| compound | case | functional | remark | Hf 4f7/2 core-level shift with respect to the substrate line [eV] |
|---|---|---|---|---|
| monoclinic HfO2 (-111) surface after fluorination (18.3 × 10¹⁴ F atoms/cm²) | surface Hf atom (bonded to 3 O and 4 F, and to S of the adsorbate; 2.1 Å below the adsorbate-free surface's top heavy atom) beside intact adsorbed EtSH, at a coverage of 0.76/nm² | PBEsol ΔSCF on r2SCAN+rVV10 geometries | its lab check passed, but had no case like this; the surface is metastable, as it has a lower form; a bond of the surface opens; less sure for a transition metal in a compound | 0.81 |